Simulation summary

| Formula | Space group | Functional | Result | experimental value |
|---|---|---|---|---|
| AgClF | P41 | r2SCAN | density 4.52 g/cm³; E_hull (compound itself excluded from the hull) 39 meV atom⁻¹; E_coh 2.56 eV/atom | - |
| Cu4AlP2 | Amm2, no. 38 | r2SCAN+rVV10 | density 5.52 g/cm³; E_hull (compound itself excluded from the hull) 23 meV atom⁻¹; E_coh 4.15 eV/atom; electronic DOS g(E_F) 0.25 per eV per atom | - |
| K3Mn5Al2TiO16 | P1, no. 1 | r2SCAN+rVV10 | density 3.45 g/cm³; E_hull (compound itself excluded from the hull) 34 meV atom⁻¹; E_coh 5.37 eV/atom | - |
| FeP3N6 | Fdd2, no. 43 | r2SCAN+rVV10 | density 3.50 g/cm³; E_hull (compound itself excluded from the hull) -35 meV atom⁻¹; E_coh 4.88 eV/atom | - |
| Mo4CH2 | Pbam, no. 55 | PBEsol | density 9.32 g/cm³; E_hull (compound itself excluded from the hull) -27 meV atom⁻¹; electronic DOS g(E_F) 0.38 per eV per atom | - |
| Y5C3P | Cmcm, no. 63 | r2SCAN | density 4.89 g/cm³; E_hull (compound itself excluded from the hull) 27 meV atom⁻¹; E_coh 5.94 eV/atom; electronic DOS g(E_F) 0.28 per eV per atom | - |
| CuTiMoS4 | Imma, no. 74 | r2SCAN | density 4.44 g/cm³; E_hull (compound itself excluded from the hull) 83 meV atom⁻¹; E_coh 4.73 eV/atom; electronic DOS g(E_F) 0.11 per eV per atom | - |
| YHfGe2N5 | Pnma, no. 62 | r2SCAN | density 6.30 g/cm³; E_hull (compound itself excluded from the hull) 39 meV atom⁻¹; E_coh 5.66 eV/atom | - |
| K4(S2)(CO3) | Amm2, no. 38 | r2SCAN | density 2.25 g/cm³; E_hull (compound itself excluded from the hull) 63 meV atom⁻¹; E_coh 4.07 eV/atom | - |
| Hf3S5 | P-1, no. 2 | r2SCAN+rVV10 | density 7.04 g/cm³; E_hull (compound itself excluded from the hull) -3 meV atom⁻¹; E_coh 6.23 eV/atom; electronic DOS g(E_F) 0.27 per eV per atom | - |
| spinel LiCr2O4 | - | r2SCAN+U | density 4.21 g/cm³; E_hull (compound itself excluded from the hull) 30 meV atom⁻¹; electronic DOS g(E_F) 0.59 per eV per atom | - |
| SnGeC | P-1 | r2SCAN | density 5.06 g/cm³; E_hull (compound itself excluded from the hull) 52 meV atom⁻¹; E_coh 4.87 eV/atom; electronic DOS g(E_F) 0.02 per eV per atom | - |
| magnesium telluride | P-3m1, no. 164 | r2SCAN+rVV10 | density 3.81 g/cm³; E_hull (compound itself excluded from the hull) 66 meV atom⁻¹; E_coh 3.12 eV/atom | MgTe (phase not stated): density = 3.86 g/cm³ (hexagonal), cohesive energy = 132 kcal/mol (four-coordinate structure) |
| B2O3 | I213 | r2SCAN+rVV10 | density 0.54 g/cm³; E_hull (compound itself excluded from the hull) 93 meV atom⁻¹; E_coh 6.72 eV/atom | B2O3 (amorphous): density = 1812 kg/m³ (298 K); B2O3 (phase not stated): cohesive energy = 6.18 eV per atom |
| BiRh3S6 | P2_1/c, no. 14 | r2SCAN+rVV10 | density 6.46 g/cm³; E_hull (compound itself excluded from the hull) 39 meV atom⁻¹; E_coh 4.41 eV/atom | - |
| potassium tetrafluoroferrate(III) | Pnma, no. 62 | r2SCAN+U | density 3.14 g/cm³; E_hull (compound itself excluded from the hull) -15 meV atom⁻¹ | - |